PBE+U run on GdFe₉Ga₄B (I4/mcm) finished: net magnetic moment μ = 0.6 μB/atom
GGA-PBEsol run on Hf2Fe7 (C2/m), +2.25% shear strain between [100] and [010] finished: net magnetic moment μ = 1.4 μB/atom
r²SCAN run on UAu₂B₂C (I4/mmm) finished: net magnetic moment μ = 0.0 μB/atom
r²SCAN run on Pt4PdNi (Cmmm) finished: net magnetic moment μ = 0.3 μB/atom